Calculated properties

Task: estimate the GGA-PBE result for the orthorhombic Ni2Ge(100) surface (7.7 Å film).
Answer: density of states within about 0.2 eV of the Fermi energy 0.715 states/eV per atom

Q: What does GGA-PBE give for the Au1 Ir1 Mn2(110) surface (No. 123) (5.9 Å film) (remark: not the ground state)?
A: The density of states within about 0.2 eV of the Fermi energy is 0.938 states/eV per atom, the spin polarisation near the Fermi level is 12.90 % and the largest atomic spin magnetic moment is 4.216 μB.

Task: estimate the GGA-PBEsol result for the Ag(111) surface (7.0 Å film).
Answer: density of states within about 0.2 eV of the Fermi energy 0.301 states/eV per atom

Q: What does GGA-PBE give for N3 Ti1 Zr2 (No. 164)?
A: The density of states within about 0.2 eV of the Fermi energy is 0.343 states/eV per atom.

Q: What does rev-vdW-DF2 give for γ-TiCu (No. 129)?
A: The density of states within about 0.2 eV of the Fermi energy is 0.616 states/eV per atom and the Fermi-surface average of v_F is 3.887 10⁵ m/s.

Q: What does GGA-PBE give for the C1 N1 Nb1 Ta1(010) surface (No. 8) (9.0 Å film)?
A: The density of states within about 0.2 eV of the Fermi energy is 0.571 states/eV per atom.

Q: What does GGA-PBE give for the rocksalt AlAs(110) surface (13.0 Å film) (remark: doubtful)?
A: The density of states within about 0.2 eV of the Fermi energy is 0.298 states/eV per atom.

Q: What does rev-vdW-DF2 give for a sheet of 3R-NbS2 (No. 160) (2 layers)?
A: The density of states within about 0.2 eV of the Fermi energy is 0.883 states/eV per atom.

Q: What does GGA-PBEsol give for the (0001) surface of CoTiO3 (R-3) (4.6 Å film)?
A: The density of states within about 0.2 eV of the Fermi energy is 0.429 states/eV per atom, the spin polarisation near the Fermi level is -100 % and the largest atomic spin magnetic moment is 2.241 μB.

Task: estimate the GGA-PBEsol result for the (10-10) surface of Pd2Si (P-62m) (22.4 Å film).
Answer: density of states within about 0.2 eV of the Fermi energy 0.240 states/eV per atom

Task: estimate the GGA-PBE result for the (110) surface of MoNi4 (I4/m) (12.2 Å film).
Answer: density of states within about 0.2 eV of the Fermi energy 1.192 states/eV per atom

Q: What does LDA give for the N1 Zr1(10-10) surface (No. 194) (8.2 Å film)?
A: The density of states within about 0.2 eV of the Fermi energy is 0.386 states/eV per atom.

Q: What does r²SCAN give for a sheet of Se2 Ta1 (No. 194) (1 layer)?
A: The density of states within about 0.2 eV of the Fermi energy is 0.771 states/eV per atom.

Q: What does rev-vdW-DF2 give for the Al2 C1 S1(11-20) surface (No. 166) (8.0 Å film) (remark: doubtful)?
A: The density of states within about 0.2 eV of the Fermi energy is 0.070 states/eV per atom.

Q: What does r²SCAN give for Co2 Cu1 (No. 139)?
A: The density of states within about 0.2 eV of the Fermi energy is 0.759 states/eV per atom, the Fermi-surface average of v_F is 4.249 10⁵ m/s, the spin polarisation near the Fermi level is -62.21 % and the largest atomic spin magnetic moment is 1.891 μB.

Task: estimate the rev-vdW-DF2 result for a sheet of Nb1 S3 Se1 W1 (No. 12) (2 layers).
Answer: density of states within about 0.2 eV of the Fermi energy 0.565 states/eV per atom